At the r²SCAN level, Mg2InSbO6 (space group R3) (-2% uniaxial strain along [0001]) shows a median energy of the optical transitions of 9.912 eV, an energy relative to the unstrained cell of 3.359 meV/atom and a uniaxial stress, positive in tension of -4.491 GPa.
According to HSE, Lu2ZnSi (space group P4/mmm) has a computed band gap of 0.00 eV.
At the HSE level, Pd2CrTe4 (space group C2/m) (parallel spins) (remark: doubtful) shows a magnetic moment of 0.38 μB per atom.
According to r2SCAN+SOC, MgHfPtZn (space group P4/nmm) has a density of states within about 0.4 eV of the Fermi level of 0.384 states/eV per atom.
At the optB86b-vdW level, Ba2Pd6SiAs (space group R-3m) shows a density of states within about 0.2 eV of the Fermi level of 0.414 states/eV per atom.
At the HSE06+D3(BJ) level, Nb3VTe8 (space group P-6m2) shows a magnetic moment of 0.31 μB per atom.
At the r²SCAN level, La2Au2CuPt3 (space group Cm) shows a shortest distance from Pt to its first shell of neighbours of 2.512 Å and a longest distance from Pt to its first shell of neighbours of 3.189 Å.
At the v2-sregTM level, 4H-ZnS (under biaxial strain of +1% in the (11-20) plane) shows a median energy of the optical transitions of 6.303 eV.
According to HSE03, W3Ru2Ni (space group P4/mmm) has a computed band gap of 0.00 eV.
According to PET-OMAD-S (machine-learned potential), WAlO4 (space group Cmmm) (ε_[010] = -0.75%, uniaxial) has an energy relative to the unstrained cell of 0.717 meV/atom and a uniaxial stress, positive in tension of -2.575 GPa.
At the GGA-PBEsol level, LaY2Co4Pb2 (space group C2/m) (on the lattice of LaY2Co4Ga2) shows a magnetic moment of 0.07 μB per atom.
According to GGA-PBEsol, TiFeNiZn (space group F-43m) (in the TiFeNiAl lattice) has a density of states within about 0.2 eV of the Fermi level of 0.318 states/eV per atom, a mean Fermi velocity of 2.760 10⁵ m/s, a shear modulus (Hill average) of 81.44 GPa, a Young's modulus (Hill average) of 212.3 GPa, an elastic constant C11 of 254.4 GPa and an elastic constant C12 of 142.7 GPa.
At the PET-OMat-S (machine-learned potential) level, Ca8Zn6CdIn (space group Cmmm) shows a volume of 26.0 Å³ per atom.
According to WC, AuCu3 (space group P4/nmm) has a density of states within about 0.2 eV of the Fermi level of 0.309 states/eV per atom.
At the r²SCAN level, InAg2SnBi (space group C2/m) shows a density of states within about 0.2 eV of the Fermi level of 0.388 states/eV per atom.
According to PET-OMat-S (machine-learned potential), Ba3Te2O9 (space group R-3m) (remark: without LO-TO splitting) has a highest zone-center phonon of 711 cm⁻¹.
According to HSE, Cu2CdSnSe3Te (space group Aem2) (remark: doubtful: it includes the strain energy of another functional's geometry) has an energy relative to the Cm order of 0.773 meV/atom.
According to HSE, Au3CuSn3 (space group R-3) has a formation energy of -0.03 eV per atom.
According to r2SCAN+SOC, Hf2ZnAl (space group Pmmm) has a formation energy of -0.28 eV per atom.
According to HSE, hP12-WB2 has an elastic constant C33 of 770.2 GPa, an elastic constant C44 of 251.3 GPa, a Poisson's ratio (Hill average) of 0.210, a longitudinal speed of sound in a polycrystal of 7.366 km/s, a transverse speed of sound in a polycrystal of 4.462 km/s and an elastic Debye temperature of 704.3 K.
According to r2SCAN+D3(BJ), 1T-PtS2 has an electron effective mass of 0.30 electron masses.
According to GGA-PBEsol, InCuPbS3 (space group Ama2) has a hole mass (harmonic mean over directions) of 1.324 m_e.
According to HSE06+D3, N3Cl (space group Cmc21) (pressure: 2 GPa) (remark: doubtful) has a hole mass (harmonic mean over directions) of 5.864 m_e.
According to r2SCAN+D4, AgCu2GaTe4 (space group I-42m) has a density of states within about 0.2 eV of the Fermi level of 0.606 states/eV per atom.
At the DFT-LDA level, Sn4Ge3Si3 (space group Imm2) shows a volume of 25.2 Å³ per atom.
According to GGA-PBEsol, ZrSnSi2O8 (space group I-4) (under biaxial strain of -1.5% in the (001) plane) has a median energy of the optical transitions of 9.495 eV, an energy relative to the unstrained cell of 6.711 meV/atom and a mean in-plane stress, positive in tension of -7.112 GPa.
Experimentally, Ni (fcc, Fm-3m) has an ordered moment of 0.6 μB (for Ni, 0 K, neutron diffraction). According to HSE, Ni (space group Pm-3n) has a density of states within about 0.2 eV of the Fermi level of 0.126 states/eV per atom, a spin polarisation near the Fermi level of 77.28 % and a largest spin moment on one atom of 1.107 μB.
According to HSE12, CrNiCo4Al2 (space group R-3m) has a computed band gap of 0.00 eV.
At the GGA-PBEsol level, Ag5Al3 (space group P3m1) shows an elastic constant C44 of 33.47 GPa, a Poisson's ratio (Hill average) of 0.357, a longitudinal speed of sound in a polycrystal of 4.411 km/s, a transverse speed of sound in a polycrystal of 2.082 km/s and an elastic Debye temperature of 274.7 K.
At the PET-OMat-S (machine-learned potential) level, Li3NiH6 (space group C2/m) (remark: without LO-TO splitting) shows a highest zone-center phonon of 1829 cm⁻¹.
At the GGA-PBEsol level, BeCdHg4Zn2Te8 (space group Cm) shows a volume of 31.1 Å³ per atom.
According to r²SCAN, Pb2Hf2ZrO8 (space group C2/m) (pressure: 20 GPa) (remark: doubtful) has an electron effective mass of 1.17 electron masses.